{"formula": "amorphous Ta75Si25", "case": "equal spin-up and spin-down densities imposed", "xc": "RPBE on rescaled r2SCAN cells", "remark": "not checked against measurements; a learned potential made the glass", "density (ρ) [g/cm3]": 13.50}
{"formula": "amorphous In-Ga-Zn-O (In:Ga:Zn = 2:1:1)", "case": "O atom (bonded to 2 In, 1 Ga and 1 Zn at 1.93 to 2.28 Å), undefected host, quenched structure no. 4", "xc": "r2SCAN meta-GGA", "remark": "such values missed their lab check; a learned potential made the glass", "nuclear quadrupole coupling constant C_Q of ¹⁷O [MHz]": 2.55, "electric field gradient asymmetry parameter": 0.55}
{"formula": "an isolated pair of neutral C and P atoms", "case": "lowest electronic state found, head-on collision, by centre-of-mass energy", "xc": "scalar-relativistic MP2", "remark": "not checked against measurements", "r_min(E = 1000 eV) [Å]": 0.2961, "r_min(E = 3000 eV) [Å]": 0.1668}
{"formula": "removal of one bromine atom from an isolated SF3Br molecule to leave SF3", "xc": "r2SCAN-D4//ωB97X-D3(BJ)", "remark": "not checked against measurements", "0 K bond dissociation energy [eV]": 1.84}
{"formula": "wurtzite GaN with Sc on 33.3% of the cation sites", "case": "(0001) film at -2% biaxial strain, one quasi-random Ga32Sc16N48 cell, uniform polarization reversal through the layered hexagonal structure", "xc": "r2SCAN meta-GGA", "remark": "the same calculation in r2SCAN+rVV10 missed its lab check; real films switch at far lower fields", "Ec (intrinsic, max. path slope, forward) [MV/cm]": 33.8, "ideal coercive field from the steepest point of the switching energy profile, backward [MV/cm]": 33.7}
{"formula": "(22-47) twin in WC-type TaN", "xc": "r2SCAN meta-GGA", "remark": "a lower structure may exist", "nearest-neighbor N-N distance [Å]": 2.60, "closest N-Ta distance [Å]": 1.95, "nearest-neighbor Ta-Ta distance [Å]": 2.72}
{"formula": "amorphous SiO2 surface bearing 4.1 OH groups per nm²", "case": "bis(cyclopentadienyl)cobalt adsorbed on a full inhibitor layer of acetic acid (bound by AcOH + OH* → C2H3O2* + H2O; 3.4 per nm²), slab cell with a surface area of 1.45 nm²", "xc": "transition-state theory on rev-vdW-DF2//r2SCAN+rVV10", "remark": "not checked against measurements; one patch of a glass that a learned potential made; the slab has a lower form; with estimated vibrations", "Ea(molecular desorption, 250 °C) in the Arrhenius rate law [eV]": 0.43, "log10(k_des/s⁻¹) for molecular desorption at 150 °C": 11.1, "log10(k_des/s⁻¹) for molecular desorption at 250 °C": 12.1, "log10(k_des/s⁻¹) for molecular desorption at 350 °C": 12.7}
{"formula": "polar orthorhombic (Pca21) HfO2 with Al on 6.25% of the cation sites and V on 6.25% of the cation sites", "case": "stress-free, one quasi-random Hf28Al2V2O64 cell", "xc": "DFT-LDA", "remark": "not checked against measurements", "cell parameter a [Å]": 5.182, "b lattice parameter [Å]": 4.922, "unit-cell parameter c [Å]": 4.970}
{"formula": "ferroelectric orthorhombic phase of HfO2 with 25% Zr on cation sites, the dopants filling neighbouring cation layers perpendicular to [100] one after another", "case": "Hf24Zr8O64 supercell, cell shape and volume relaxed to zero stress", "xc": "HSE06 hybrid DFT", "cell parameter a [Å]": 5.250, "b lattice parameter [Å]": 5.040, "unit-cell parameter c [Å]": 5.067}
{"formula": "wz-Zn0.67Mg0.33O with La and compensating vacancies on 8.33% and 4.17% of the cation lattice sites, respectively", "case": "fully relaxed, single Zn26Mg16La4O48 SQS", "xc": "r2SCAN meta-GGA", "remark": "not checked against measurements", "cell parameter a [Å]": 3.285, "unit-cell parameter c [Å]": 5.234}
{"formula": "removal of one hydrogen atom from an isolated CHClBr molecule to leave CClBr", "xc": "B2GP-PLYP-D3(BJ)//ωB97X-D3(BJ)", "remark": "not checked against measurements", "0 K bond dissociation energy [eV]": 3.72}
{"formula": "amorphous In-Ga-Zn-O (In:Ga:Zn = 1:2:1)", "case": "Ga atom (bonded to 4 O and 1 H; to 4 O without the defect; 2.06 Å from the defect) at an O vacancy holding two H (charge +2; as one H on metal and a hydroxyl; the missing O was bonded to 2 In, 1 Ga and 1 Zn; nearest metals Zn at 2.0 Å, Ga at 2.1 Å, In at 2.5 Å, In at 2.9 Å and Ga at 3.2 Å)", "xc": "r2SCAN meta-GGA", "remark": "not checked against measurements; a learned potential made the glass; without the cell's charged background, about 0.2 eV higher per unit of positive charge; with the core hole its sign may differ", "initial-state chemical shift of the Ga 1s binding energy from its mean in the defect-free film [eV]": 0.17, "ΔEB(Ga 1s, initial state) with respect to the same site in the defect-free cell [eV]": 0.05}
{"formula": "second transition state for hydrolysis of the Si–O bond in the SiO2 cluster model Si(OH)F2-OSi(OH)3 in water", "case": "3 further explicit waters, in pure water, associative path; at this point: H transfer", "xc": "ωB97M-V/SMD//B3LYP-D4", "Wiberg bond index of the Si–O bond to the leaving group": 0.66, "IAO partial charge of the central Si [e]": 1.98, "IAO atomic charge on the departing O atom [e]": -1.03}
{"formula": "a-InGaZnO4", "case": "reaction Ga-O + H2 → Ga-H + H-O of one molecule with one Ga-O bond, at one 1.84 Å bond picked for a low product, with the attacked Ga bonded to 4 O, and the leaving O to 2 Ga and 1 Zn at angles of 89° and 96° to the bond, at the transition state", "xc": "r2SCAN+rVV10", "remark": "a learned potential made the glass; reducing the cations instead may be far more favourable; leaves out any barrier to the bond's final parting", "net atomic charge on the attacked Ga (Bader) [e]": 1.86, "net Bader charge on the departing O [e]": -1.23, "Bader charge of the molecule's attacking hydrogen [e]": -0.34, "AIM charge on the hydrogen atom being transferred [e]": 0.38}
{"formula": "orthorhombic GeSe", "case": "Cl_Se", "xc": "HSE06 hybrid DFT", "remark": "this method missed its lab check", "trap level Et − Ev (+1/-1) [eV]": 1.25, "trap depth Ec − Et (+1/-1) [eV]": 0.12}
{"formula": "amorphous Al2O3 surface bearing 7.2 OH groups per nm²", "case": "reaction RuCpEt(CO)2 → Ru(C5H5)Et(CO)* + CO (RuCpEt(CO)2 = dicarbonyl(cyclopentadienyl)(ethyl)ruthenium), slab cell with a surface area of 1.11 nm²", "xc": "r2SCAN+rVV10", "remark": "one patch of a glass that a learned potential made; the slab has a lower form", "Bader partial charge on the reacting O atom in the transition-state structure [e]": -1.41, "Bader partial charge on the reacting Ru atom in the transition-state structure [e]": 0.83, "Bader partial charge on the reacting C atom in the transition-state structure [e]": 1.09}